zircon-type ZrSiO4, H interstitial neighboring P at the Si position, charge -1, spin 1/2, about C1 symmetry, nucleus: O with 1 Si at 1.61 Å and 2 Zr at 2.20 to 2.22 Å, 2.22 Å from the atom with the most spin / HSE (remark: this charge is never the stable one; the sign means little, as η is near 1) / ¹⁷O nuclear quadrupole coupling e²Qq/h 2.70 MHz / EFG asymmetry (Vxx − Vyy)/Vzz 0.97
HfZrO4 [Pc], La on Hf's site next to interstitial H, polar orthorhombic phase, Hf and Zr in alternate (001) planes, charge +1, spin 1/2, about C1 symmetry, nucleus: O with 1 O at 2.07 Å, 2 Hf at 2.20 to 2.25 Å and 2 Zr at 2.20 to 2.35 Å, 2.07 Å from the atom with the most spin / r2SCAN on HSE06 geometries (remark: a lower, rearranged state exists) / ¹⁷O nuclear quadrupole coupling e²Qq/h -5.94 MHz / ∫(ρ↑ − ρ↓) dV over the atom's Voronoi cell 0.387 electrons
HfO2 [Pca21], C on O's site next to Ti on Hf's site, charge +1, spin 1/2, on the O site with 3 Hf at a mean 2.10 Å, about C1 symmetry, nucleus: O with 3 Hf at 2.12 to 2.22 Å and 1 Ti at 2.19 Å, 2.91 Å from the atom with the most spin / r2SCAN on HSE06 geometries (remark: this charge is never the stable one; the electron may be partly the host's own) / ¹⁷O nuclear quadrupole coupling e²Qq/h -1.60 MHz / ∫(ρ↑ − ρ↓) dV over the atom's Voronoi cell 0.017 electrons
hafnium(IV) silicate (HfSiO4) [I41/amd, no. 141], Ti at the Hf position neighboring F at the O position, charge -1, spin 1, about Cs symmetry, nucleus: O with 1 Si at 1.61 Å, 1 Hf at 2.13 Å and 1 Ti at 2.26 Å, 2.26 Å from the atom with the most spin / r2SCAN on HSE06 geometries / ¹⁷O nuclear quadrupole coupling e²Qq/h -2.88 MHz / ∫(ρ↑ − ρ↓) dV over the atom's Voronoi cell 0.028 electrons
monoclinic zirconium(IV) oxide, F at the O position neighboring C at the O position, charge 0, spin 1/2, on the O site with 4 Zr at a mean 2.21 Å and the O site with 3 Zr at a mean 2.09 Å, about C1 symmetry, nucleus: O with 4 Zr at 2.15 to 2.30 Å, 2.59 Å from the atom with the most spin / r2SCAN on HSE06 geometries (remark: this charge is never the stable one) / ¹⁷O nuclear quadrupole coupling e²Qq/h -1.06 MHz / ∫(ρ↑ − ρ↓) dV over the atom's Voronoi cell 0.063 electrons
cubic yttrium sesquioxide [Ia-3, no. 206], missing Y atom neighboring N at the O position, charge 0, spin 1, on the Y site with 6 O at a mean 2.28 Å, about C1 symmetry, nucleus: O with 3 Y at 2.13 to 2.24 Å, 3.56 Å from the atom with the most spin / r2SCAN on HSE06 geometries / ¹⁷O nuclear quadrupole coupling e²Qq/h -0.79 MHz / ∫(ρ↑ − ρ↓) dV over the atom's Voronoi cell 0.008 electrons
magnesium monoxide (MgO), Ti at the Mg position neighboring F at the O position, charge +1, spin 1, about C4v symmetry, nucleus: O with 5 Mg at 2.05 to 2.11 Å and 1 Ti at 2.16 Å, 2.16 Å from the atom with the most spin / r2SCAN on HSE06 geometries / ¹⁷O nuclear quadrupole coupling e²Qq/h -0.46 MHz / ∫(ρ↑ − ρ↓) dV over the atom's Voronoi cell 0.061 electrons
bixbyite diindium trioxide, O interstitial neighboring Sn at the In position, charge 0, spin 1/2, on the In site with 6 O at a mean 2.19 Å, about C1 symmetry, nucleus: O with 4 In at 2.08 to 2.25 Å, 2.52 Å from the atom with the most spin / r2SCAN on HSE06 geometries (remark: this charge is never the stable one) / ¹⁷O nuclear quadrupole coupling e²Qq/h 1.15 MHz / ∫(ρ↑ − ρ↓) dV over the atom's Voronoi cell 0.030 electrons
α-Al2O3 [R-3c], interstitial Ag, charge 0, spin 1/2, about C3 symmetry, nucleus: O with 4 Al at 1.86 to 1.99 Å, 3.39 Å from the atom with the most spin, mean of 3 alike / r2SCAN on HSE06 geometries (remark: this charge is never the stable one) / ¹⁷O nuclear quadrupole coupling e²Qq/h 2.31 MHz / ∫(ρ↑ − ρ↓) dV over the atom's Voronoi cell 0.006 electrons
hexagonal lanthanum sesquioxide [P-3m1, no. 164], Zn at the La position, charge +1, spin 1, about Cs symmetry, nucleus: O with 5 La at 2.70 to 2.78 Å and 4 O at 2.95 to 3.11 Å, with the most spin, mean of 2 alike / r2SCAN on HSE06 geometries (remark: a lower, rearranged state exists) / ¹⁷O nuclear quadrupole coupling e²Qq/h -14.1 MHz / ∫(ρ↑ − ρ↓) dV over the atom's Voronoi cell 0.789 electrons
sinoite (disilicon dinitride oxide), N on the O site neighboring F at the O position, charge +1, spin 1/2, about Cs symmetry, nucleus: O with 2 Si at 1.62 to 1.63 Å, 5.18 Å from the atom with the most spin, mean of 2 alike / r2SCAN on HSE06 geometries / ¹⁷O nuclear quadrupole coupling e²Qq/h -4.99 MHz / ∫(ρ↑ − ρ↓) dV over the atom's Voronoi cell 0.003 electrons
zinc monoxide (ZnO), Pt at the Zn position, charge -1, spin 1/2, about Cs symmetry, nucleus: O with 3 Zn at 1.95 Å and 1 Pt at 2.29 Å, 2.29 Å from the atom with the most spin / r2SCAN on HSE06 geometries / ¹⁷O nuclear quadrupole coupling e²Qq/h -2.25 MHz / ∫(ρ↑ − ρ↓) dV over the atom's Voronoi cell 0.149 electrons